Calculations on cubic Bi₂MgS₄ in No. 227 with hybrid DFT (HSE06) yield a calculated band gap Eg of 2.28 eV. Calculations on monoclinic Tl₃ErTm₂Te₆ in No. 12 with hybrid DFT (HSE06) (remark: 4f levels left out) yield a calculated band gap Eg of 0.97 eV. With DFT (r2SCAN), we obtain for tetragonal Sr₃Y₂O₆ in No. 139 a calculated band gap Eg of 3.23 eV. With hybrid DFT (HSE06), we obtain for Eu2SBr2 in R-3m a calculated band gap Eg of 1.76 eV. Calculations on orthorhombic Rb₂MnS₃ in No. 64 with hybrid DFT (HSE06) yield a calculated band gap Eg of 0.74 eV. Calculations on orthorhombic TlCu₂NbS₄ in No. 40 with hybrid DFT (HSE06) yield a calculated band gap Eg of 2.50 eV. With DFT (r2SCAN), we obtain for tetragonal CaIr₂Al₂ in No. 129 a calculated band gap Eg of 0.00 eV. With DFT (r2SCAN), we obtain for monoclinic Sr₃AuGa in No. 12 a calculated band gap Eg of 0.00 eV.